DFT results

Formula  Symmetry  Case  Functional  Remark  CBM depth below vacuum [eV]  expt.
orthorhombic SrH2 (001)  -  18.0 Å film  PBEsol  -  1.36  -
K4OI2 (100)  I4/mmm, No. 139  8.0 Å film  PBE+D3(BJ)  -  1.42  -
InGa2Al2Sb5 (11-20)  R3m, No. 160  8.8 Å film  PBE  -  3.99  -
Ta2O5  Cmmm  (010) surface, 13.0 Å film  PBE  -  4.54  Ta2O5 (phase not stated): electron affinity 3.3 eV
rock-salt CaS (110)  -  10.0 Å film  PBEsol  -  2.46  -
wurtzite CdTe (10-10)  P6_3mc, No. 186  11.9 Å film  PBEsol  -  4.01  CdTe (F-43m): electron affinity 4.28 eV (p-type)
Cd2SSe  P3m1  (11-20) surface, 8.6 Å film  PBEsol+D3(BJ)  -  4.36  -
MgZnO2 (11-20)  P3m1, No. 156  9.9 Å film  PBE  -  3.72  -
TiGeO4  Cmmm  (010) surface, 16.3 Å film  HSE03  -  6.24  -
1T-SnSSe  -  two-dimensional crystal, 3 layers  RPBE+D3  doubtful  4.88  -
KCaCO3F (11-20)  P-6m2, No. 187  5.2 Å film  PBE  -  1.73  -
hexagonal-diamond Ge (0001)  P6_3/mmc, No. 194  9.9 Å film, hydrogen-capped  rSCAN  -  3.97  -
β-InGaO3 (001)  -  11.8 Å film  r2SCAN  -  5.66  -
Cd2HgSTe2 (010)  Imm2, No. 44  8.9 Å film  SCAN  -  4.26  -
zinc-blende BP (110)  F-43m, No. 216  6.4 Å film  r2SCAN+D4  -  5.11  -
GeS  -  two-dimensional crystal  TPSS  -  3.24  -
Bi4SeTe5  P2/m, No. 10  two-dimensional crystal, 2 layers  PBE+D3  -  4.42  -
AlN  -  (0001) film, about 15 Å thick, with In for the outermost Al  LDA  -  2.58  -
Zn2STe (11-20)  P3m1, No. 156  6.1 Å film  LDA  -  3.64  -
MgZn2S3  P3m1  (11-20) surface, 7.7 Å film  PW91  -  3.44  -
InCu3O2 (0001)  R-3m, No. 166  13.0 Å film  PBEsol  -  4.07  -
MgZnTe2 (11-20)  P3m1, No. 156  8.8 Å film  WC  -  3.36  -
1T-PtS2  -  two-dimensional crystal, 3 layers  LDA  -  5.17  -
zinc-blende GaN  F-43m  (110) surface, 6.4 Å film  HSE06@PBE  -  4.01  GaN (P63mc): electron affinity 4.11 eV
CaF2  Fm-3m  (111) surface, 9.4 Å film  r2SCAN  -  0.92  -
MnHgSeTe (11-20)  P3m1, No. 156  6.6 Å film  PBEsol  not the ground state  4.61  -
α-CsCl (110)  -  5.7 Å film  PBE+D3(BJ)  -  1.04  -
Li3Bi (0001)  P6_3/mmc, No. 194  12.7 Å film  PBE  -  2.31  -
Sn3CGe2  P3m1  (11-20) surface, 8.3 Å film  PBE  -  4.16  -
HfSi2C3  Cmc21  (110) surface, 9.9 Å film  r2SCAN  -  2.74  -
ScGaN2 (100)  Pmn2_1, No. 31  8.3 Å film  PBEsol  -  2.24  -
Na2Te  Fm-3m  (111) surface, 12.3 Å film  LDA  -  2.18  -